{"compound": "wurtzite GaN with Lu on 8.33% of the cation sites", "system": "(0001) film at 0% biaxial strain, one quasi-random Ga44Lu4N48 cell, lowest unconstrained path found for polarization reversal in 48 formula units", "method": "r2SCAN+rVV10", "volume per cation at the transition state [Å^3]": 23.82, "axial ratio c/a at the transition state": 1.646, "calculated band-gap energy (at the transition state) [eV]": 2.20}
{"compound": "β-Si3N4(0001) termination carrying 6.0 NH2 + 6.0 NH per nm²", "system": "F atom (bonded to B; one of 3 alike) of intact adsorbed BF3, coverage 0.67 per nm²", "method": "HSE06 ΔSCF on r2SCAN+rVV10 geometries", "remark": "not checked against measurements", "chemical shift ΔE_b of the fluorine 1s binding energy relative to fluorine bonded to boron in BF3 vapour [eV]": -5.12}
{"compound": "gaseous Ni(CNMe)⁺", "system": "doublet, cation of: (methyl isocyanide)nickel", "method": "ωB97X-D3(BJ)", "distance from central Ni to ligand C [angstrom]": 1.910}
{"compound": "amorphous SiO2 with 4.1 OH per nm²", "system": "MoCl5 adsorbed on a full inhibitor layer of acetic acid (bound by AcOH + OH* → C2H3O2* + H2O; 3.4 per nm²), less one molecule per cell,, 1.45 nm² cell", "method": "transition-state theory on rev-vdW-DF2//r2SCAN+rVV10", "remark": "not checked against measurements; one patch of a glass that a learned potential made; the slab has a lower form; with estimated vibrations", "Arrhenius E_des for intact molecular desorption at 400 °C [eV]": 0.93, "decadic logarithm of the molecular desorption rate constant in s⁻¹ at 250 °C": 8.7, "decadic logarithm of the molecular desorption rate constant in s⁻¹ at 400 °C": 10.8, "decadic logarithm of the molecular desorption rate constant in s⁻¹ at 550 °C": 12.0}
{"compound": "gas-phase dissociation CH2=C=O → CO + CH2", "system": "parent molecule: ketene", "method": "PBE0-D3(BJ)//ωB97X-D3(BJ)", "remark": "not checked against measurements", "D_0 [eV]": 3.62}
{"compound": "the gas-phase dissociative electron attachment e⁻ + LaCl2Br → LaClBr + Cl⁻", "method": "B2GP-PLYP-D3(BJ)//ωB97X-D3(BJ)", "remark": "not checked against measurements", "thermochemical onset at 0 K [eV]": 1.72}
{"compound": "gaseous Zn(NHMe)", "system": "name: (methylamido)zinc", "method": "ωB97M-V//ωB97X-D3(BJ)", "remark": "not checked against measurements; spin-contaminated", "vertical IP [eV]": 7.83}
{"compound": "H-passivated Si(100)-2×1 with each dimer atom bonded to one H", "system": "reaction Si-H* + GeH4 → Si-GeH3* + H2, 1.18 nm² cell, gas at 10 Pa", "method": "transition-state theory on ωB97M-V//r2SCAN+rVV10", "remark": "r2SCAN+rVV10 missed its lab check on sticking probabilities; a lower path may exist; an upper limit; with estimated vibrations", "log10(net TOF / s⁻¹) at 150 °C, without competing reactions": -28.0, "log10(net TOF / s⁻¹) at 250 °C, without competing reactions": -22.2, "log10(net TOF / s⁻¹) at 350 °C, without competing reactions": -18.2, "log10(net TOF / s⁻¹) at 450 °C, without competing reactions": -15.4}